Computed values

* ScCu2InO4 in P2/m: DFT-PBEsol average electron effective mass 0.66 m₀